| Formula | Space group | Case | Method | Remark | Result |
|---|---|---|---|---|---|
| alpha-Bi2Pd(010) surface | - | d_slab = 4.3 Å | PET-OMAD-S (machine-learned potential) | - | specific surface energy 0.7 J m⁻² |
| CaGaGeH | P3m1 | - | PET-OMat-S (machine-learned potential) | - | formation energy -0.4 eV/atom |
| PbGe | No. 216 | - | GGA-PBEsol | - | D(E) averaged from about 0.4 eV below to about 0.4 eV above E_F 0.154 states/eV per atom |
| hafnium zirconate | No. 65 | - | LDA | doubtful: it includes the strain energy of another functional's geometry | formation energy -3.8 eV/atom |